Calculated properties

Crystal  Symmetry  Functional  Result
monoclinic Bi2Cu3O8  No. 14  DFT-r2SCAN  stiffness coefficient c11 169 GPa; stiffness coefficient c12 56.1 GPa; stiffness coefficient c13 92.0 GPa; stiffness coefficient c22 72.6 GPa; stiffness coefficient c23 62.9 GPa; stiffness coefficient c33 219 GPa
monoclinic Sr2Ca2Ni3C5  No. 12  DFT-r2SCAN  stiffness coefficient c46 0.2 GPa